| Compound | Space group | Case | Method | Remark | ²⁵Mg isotropic hyperfine coupling constant [MHz] | b(²⁵Mg) = (A∥ − a)/2 [MHz] |
|---|---|---|---|---|---|---|
| α-Al2O3 | R-3c | Mg on Al's site next to Si on Al's site, charge +1, spin 1/2, about C1 symmetry, nucleus: Mg with 6 O at 1.93 to 2.33 Å, part of the defect, 2.33 Å from the atom with the most spin | PBEsol on HSE06 geometries | the isotropic part lacks core polarization | 1.26 | -0.28 |
| MgO (magnesium monoxide) | - | platinum substituting for magnesium, charge -1, spin 1/2, about D4h symmetry, nucleus: Mg with 6 O at 2.09 to 2.13 Å, 2.95 Å from the atom with the most spin, mean of 4 alike | DFT-HSE06 | the isotropic part lacks core polarization | 0.62 | -0.13 |
| C (carbon) | Fd-3m, No. 227 | magnesium-beryllium pair (Mg_C–Be_C), charge -1, spin 1/2, about Cs symmetry, nucleus: Mg with 1 Be at 1.91 Å and 8 C at 1.94 to 2.57 Å, part of the defect, 2.01 Å from the atom with the most spin | DD-PBE0 on HSE06 geometries | the isotropic part lacks core polarization | 9.85 | -3.62 |
| m-hafnium(IV) oxide | - | niobium-magnesium pair (Nb_Hf–Mg_Hf), charge 0, spin 1/2, about C1 symmetry, nucleus: Mg with 6 O at 2.10 to 2.23 Å, part of the defect, 2.17 Å from the atom with the most spin | r2SCAN on HSE06 geometries | this charge is never the stable one; the isotropic part lacks core polarization | 2.12 | -0.20 |